r2SCAN predicts that an O atom (bonded to 3 Ga and 1 Zn; 2.90 Å from the defect) at an O vacancy (charge 0; the missing O was bonded to 3 Ga and 1 Zn; nearest metals Ga at 1.4 Å, Ga at 1.8 Å, Zn at 2.6 Å, Ga at 2.8 Å and Ga at 3.5 Å) in amorphous Ga-Zn oxide (Ga:Zn = 5:1) (remark: not checked against measurements; a learned potential made the glass; includes a lasting rearrangement of the glass; with the core hole its sign may differ) has an initial-state chemical shift of the O 1s binding energy from its mean in the defect-free film of -0.06 eV and a defect-induced initial-state shift in the O 1s binding energy of the same atom of -0.12 eV. r2SCAN gives an O atom (bonded to 1 In, 1 Ga and 2 Zn; 3.02 Å from the defect) at interstitial H (charge -1; as a hydroxyl; nearest metals Ga at 2.4 Å, Ga at 2.7 Å, Ga at 2.7 Å, In at 2.7 Å and In at 2.8 Å) in amorphous phase of In-Ga-Zn-O with 1:3:2 cation stoichiometry (remark: not checked against measurements; a learned potential made the glass; metals trap two of the electrons, and in HSE06 such forms are almost never as stable as charge +1; without the cell's charged background, about 0.2 eV higher per unit of positive charge; with the core hole its sign may differ) an initial-state chemical shift of the O 1s binding energy from its mean in the defect-free film of 0.54 eV and a defect-induced initial-state shift in the O 1s binding energy of the same atom of -0.06 eV.